Calculated properties

Crystal, Symmetry, Functional, DOS within ~0.2 eV of E_F [states/eV per atom], Spin polarization near E_F [%], Largest atomic spin magnetic moment [Bohr magnetons]
Al4CoIr5, P4/mmm, r²SCAN, 0.270, -38.25, 2.276